Computed values

1. Sm(IO3)3 [P21/c], Cl on O's site, site 4e at 0.36 0.66 0.05: DFT-HSE06 (remark: 4f levels left out) (+1/0) CTL above the VBM 2.08 eV, (+1/0) CTL below the CBM 2.91 eV, (0/−1) CTL above the VBM 3.08 eV, (0/−1) CTL below the CBM 1.92 eV
2. HgMgTe2 [I-42d], La substitutional on Hg (La_Hg): DFT-HSE06 (+1/0) CTL above the VBM 1.62 eV, (+1/0) CTL below the CBM 0.01 eV
3. wurtzite ZnSe [P63mc], Se on Zn's site: DD-RSH-CAM (+2/+1) CTL above the VBM 0.44 eV, (+2/+1) CTL below the CBM 2.68 eV, (+1/0) CTL above the VBM 0.84 eV, (+1/0) CTL below the CBM 2.27 eV, (0/−1) CTL above the VBM 2.15 eV, (0/−1) CTL below the CBM 0.97 eV
4. sulvanite-type copper tantalum sulfide [P-43m], native Ta interstitial (Ta_i): r2SCAN with HSE06 band edges (0/−1) CTL above the VBM 2.69 eV, (0/−1) CTL below the CBM 0.23 eV
5. AuCuSe4 [P21/m], As substitutional on Se (As_Se), 2e Wyckoff site, (x, y, z) = (0.57, 0.25, 0.63): r2SCAN with HSE06 band edges (0/−1) CTL above the VBM 0.13 eV, (0/−1) CTL below the CBM 0.35 eV
6. disilver trioxide [Fdd2], N substitutional on O (N_O), site 16b, x/a = 0.02, y/b = 0.33, z/c = 0.12: r2SCAN with HSE06 band edges (+1/0) CTL above the VBM 0.74 eV, (+1/0) CTL below the CBM 1.02 eV, (0/−1) CTL above the VBM 1.71 eV, (0/−1) CTL below the CBM 0.04 eV
7. As2Be [C2/c], Ge substitutional on As (Ge_As), at (0.24, 0.31, 0.25), Wyckoff 8f: r2SCAN with HSE06 band edges (0/−1) CTL above the VBM 0.03 eV, (0/−1) CTL below the CBM 0.98 eV
8. α-silicon nitride, H substitutional on N (H_N), 2a position with (x, y, z) = (0, 0, 0.29): DFT-HSE06 (remark: further charges may be stable) (+2/0) CTL above the VBM 1.63 eV, (+2/0) CTL below the CBM 4.51 eV, (0/−2) CTL above the VBM 4.23 eV, (0/−2) CTL below the CBM 1.91 eV
9. Sr2CaP2 [Ibam], O on P's site: r2SCAN+rVV10 with HSE06 band edges (+1/0) CTL above the VBM 1.08 eV, (+1/0) CTL below the CBM 0.89 eV, (0/−1) CTL above the VBM 1.76 eV, (0/−1) CTL below the CBM 0.20 eV
10. DyNbO4 [I41/a], Cl on O's site: DFT-HSE06 (remark: 4f levels left out) (+1/0) CTL above the VBM 3.97 eV, (+1/0) CTL below the CBM 1.49 eV, (0/−1) CTL above the VBM 4.29 eV, (0/−1) CTL below the CBM 1.17 eV
11. ScSiTe3 [P-31m], vacancy on the Si sublattice (V_Si): r2SCAN+rVV10 with HSE06 band edges (remark: further charges may be stable) (+2/+1) CTL above the VBM 0.25 eV, (+2/+1) CTL below the CBM 0.99 eV, (+1/0) CTL above the VBM 0.47 eV, (+1/0) CTL below the CBM 0.77 eV, (0/−2) CTL above the VBM 0.67 eV, (0/−2) CTL below the CBM 0.57 eV
12. HZO [Pc], W–F defect pair (W_Hf–F_O), compositionally ordered alloy: DFT-HSE06 (remark: some electrons of F_O–W_Hf(-2) may be the host's own) (−1/−2) CTL above the VBM 4.90 eV, (−1/−2) CTL below the CBM 0.68 eV